DFT results

With r2SCAN, we obtain for FePdP (P4/nmm) a volume of 14 Å³ per atom.